Simulation summary

tetragonal MoFe<sub>2</sub>Pt<sub>3</sub> (No. 123), biaxially strained by -2.4% in the (001) plane, cell otherwise fixed / PBEsol / density of states within about 0.2 eV of the Fermi level: 0.707 states/eV per atom / spin polarisation near the Fermi level: -4.43 % / largest spin moment on one atom: 2.752 μB / mean in-plane stress, positive in tension: -15.84 GPa
hexagonal Hf<sub>3</sub>Ni<sub>3</sub>Ge<sub>2</sub>Si (No. 189) / vdW-DF-cx / density of states within about 0.2 eV of the Fermi level: 0.506 states/eV per atom
tetragonal Re<sub>4</sub>Fe<sub>2</sub>PtPd<sub>3</sub> (No. 99) / r2SCAN-L / density of states within about 0.2 eV of the Fermi level: 0.915 states/eV per atom / spin polarisation near the Fermi level: 7.03 % / largest spin moment on one atom: 2.035 μB
1T-tantalum ditelluride (No. 164) / r2SCAN+D3(BJ) / density of states within about 0.2 eV of the Fermi level: 0.577 states/eV per atom / mean Fermi velocity: 5.176 10⁵ m/s
tetragonal Co<sub>2</sub>CuIn<sub>2</sub> (No. 139), under uniaxial strain of -2.4% in the [100] direction / r2SCAN / density of states within about 0.2 eV of the Fermi level: 0.638 states/eV per atom / spin polarisation near the Fermi level: -65.68 % / largest spin moment on one atom: 1.767 μB
orthorhombic Zr<sub>3</sub>Nb<sub>2</sub>Pt (No. 65) / PBEsol / density of states within about 0.2 eV of the Fermi level: 1.246 states/eV per atom
tetragonal Zn<sub>2</sub>InSb<sub>2</sub> (No. 139), biaxially strained by +2.4% in the (110) plane, cell otherwise fixed / vdW-DF3-opt1 / density of states within about 0.2 eV of the Fermi level: 0.332 states/eV per atom / energy relative to the unstrained cell: 3.347 meV/atom / mean in-plane stress, positive in tension: 1.491 GPa
hexagonal SrVB<sub>4</sub> (No. 191) / PBEsol / density of states within about 0.2 eV of the Fermi level: 0.373 states/eV per atom
monoclinic NiSn<sub>2</sub>Bi (No. 11) / PBEsol / density of states within about 0.2 eV of the Fermi level: 0.553 states/eV per atom
tetragonal Ta<sub>5</sub>AgIn<sub>4</sub> (No. 123) / WC / density of states within about 0.2 eV of the Fermi level: 0.589 states/eV per atom
cubic PdGa (No. 221) / PBEsol / density of states within about 0.2 eV of the Fermi level: 0.329 states/eV per atom / mean Fermi velocity: 8.905 10⁵ m/s
Sc2NiAg (P4/mmm) / r2SCAN / density of states within about 0.2 eV of the Fermi level: 0.673 states/eV per atom / mean Fermi velocity: 5.303 10⁵ m/s
FeCo5Al4 (P4/mmm), at 20 GPa / PBEsol / density of states within about 0.2 eV of the Fermi level: 0.452 states/eV per atom / spin polarisation near the Fermi level: -5.60 % / largest spin moment on one atom: 2.651 μB / magnetocrystalline anisotropy (positive for an easy axis): 0.009 meV/atom / magnetocrystalline anisotropy per volume (positive for an easy axis): 0.134 MJ/m³ / orbital moment of the most magnetic element: 0.044 μB
orthorhombic TiNi<sub>6</sub>Al (No. 25) / PBEsol / density of states within about 0.2 eV of the Fermi level: 0.805 states/eV per atom
tetragonal SrY<sub>4</sub>Ag<sub>5</sub> (No. 123) / PBEsol (remark: doubtful) / density of states within about 0.2 eV of the Fermi level: 0.697 states/eV per atom
hexagonal Zr<sub>3</sub>Hf<sub>3</sub>GeSi<sub>2</sub> (No. 189) / GAM / density of states within about 0.2 eV of the Fermi level: 0.437 states/eV per atom
ZrRh2Ga (Fm-3m) / SOGGA / density of states within about 0.2 eV of the Fermi level: 0.830 states/eV per atom / mean Fermi velocity: 3.010 10⁵ m/s
trigonal Rh<sub>5</sub>NiCu<sub>4</sub> (No. 156), lattice parameters set to Co<sub>5</sub>NiCu<sub>4</sub> values / HSEsol / density of states within about 0.2 eV of the Fermi level: 0.665 states/eV per atom
tetragonal V<sub>2</sub>CrCu (No. 123) / MS-B86bl / density of states within about 0.2 eV of the Fermi level: 0.941 states/eV per atom / mean Fermi velocity: 2.514 10⁵ m/s
CaYAu2Sn2 (P-3m1), on the lattice of CaYCu2Sn2 / HSE06 / density of states within about 0.2 eV of the Fermi level: 0.387 states/eV per atom
Hf2Ti2NbN5 (R-3m), +1.2% biaxial strain in the (0001) plane / r2SCAN / density of states within about 0.2 eV of the Fermi level: 0.355 states/eV per atom / energy relative to the unstrained cell: 4.649 meV/atom / mean in-plane stress, positive in tension: 5.761 GPa
Ti3Mo2C2N3 (R3m), at 4 GPa / rSCAN / density of states within about 0.2 eV of the Fermi level: 0.420 states/eV per atom
tetragonal Pd<sub>5</sub>CuP (No. 123) / rSCAN / density of states within about 0.2 eV of the Fermi level: 0.462 states/eV per atom
tetragonal Gd<sub>2</sub>Ag<sub>2</sub>In (No. 127) / r2SCAN / density of states within about 0.2 eV of the Fermi level: 0.530 states/eV per atom / spin polarisation near the Fermi level: 8.58 % / shear modulus (Hill average): 29.18 GPa / Young's modulus (Hill average): 76.90 GPa / elastic constant C11: 105.0 GPa / elastic constant C12: 48.32 GPa